compound; symmetry; system; functional; remark; result
BaMgO2; P3121; -; PBEsol0; -; calculated energy band gap 5.45 eV
MoCu3; Pmmm, no. 47; -; HSE06 hybrid DFT; -; mean Fermi velocity ⟨v_F⟩ 5.371 10⁵ m/s
InGaAl4P2As4; Cm, no. 8; using the InGaAl4P2Sb4 cell parameters; HSE06 hybrid DFT; -; calculated min. direct gap 1.234 eV
ordered Ba0.5Sr0.5Ga2O4; P-31m, no. 162; -; PBEsol+D3; doubtful: it includes the strain energy of another functional's geometry; ΔE_f -2.35 eV/atom
TaNbMn; Imma; -; DFT (PBEsol); without LO-TO splitting; ω_max(Γ) 369 1/cm
ordered MgTe0.75Se0.25; Pmm2, no. 25; -; PET-OMAD-S (machine-learned potential); -; ΔE_f -0.91 eV/atom
ordered In0.4Al0.6N; R3m, no. 160; +1% (0001) biaxial strain; DD-RSH-CAM; -; calculated min. direct gap 2.525 eV
Pb2VO4; I4/mmm, no. 139; using the Ba2VO4 cell parameters; HSE06 hybrid DFT; -; min. optical phonon freq. at Γ (imag. as negative) -157.0 1/cm
CdSn3TeSSe2; Amm2, no. 38; -; r2SCAN meta-GGA; without LO-TO splitting; ω_max(Γ) 196 1/cm
LaRhGa; Amm2, no. 38; -; PET-OMat-S (machine-learned potential); -; Debye temperature from elastic constants 202.9 K
molybdenum dinitride; P-6m2, no. 187; -1% (0001) biaxial strain; SCAN; -; calculated energy band gap 1.10 eV
AuCu4Sn; F-43m, no. 216; -; DFT (PBEsol); -; "min. optical phonon freq. at Γ (imag. as negative) 48.64 1/cm; EPC constant λ 0.484; electron mean free path at 300 K 8.258 nm"